Computed values

[r2SCAN+rVV10] (Sc, Nb) co-doped SrZrO3 perovskite (1 Sc and 1 Nb on Zr sites per 8 f.u.), most stable configuration found, cell and ions fully relaxed, P-1 symmetry (remark: not checked against measurements): mean bond length of Sc = 2.103 Å, shortest bond of Sc = 2.080 Å, effective coordination number of Sc = 5.9, largest displacement of Sc from its ideal site = 0.00 Å, largest displacement of O from its ideal site = 0.49 Å
[r2SCAN+rVV10] rock-salt MgO with 4 Sc for Mg and 2 Mg vacancies in 16 formula units, lowest arrangement found, stress-free, space group C2/m (remark: not checked against measurements): mean bond length of Sc = 2.095 Å, shortest bond of Sc = 1.951 Å, effective coordination number of Sc = 5.6, largest displacement of Sc from its ideal site = 0.25 Å, mean bond length of Mg = 2.102 Å, shortest bond of Mg = 1.975 Å